HSE06 hybrid DFT gives La3RhS2 [I4/mmm] (remark: without LO-TO splitting) a highest Γ-point phonon frequency of 228 cm^-1.
EAM (force field) predicts that Ta4W5 [I4/mmm] has an elastic tensor component C44 of 122.6 GPa, a ν_VRH of 0.312, a polycrystalline longitudinal sound velocity of 4.665 km/s, a polycrystalline transverse sound velocity of 2.440 km/s and a θ_D^el of 318.1 K.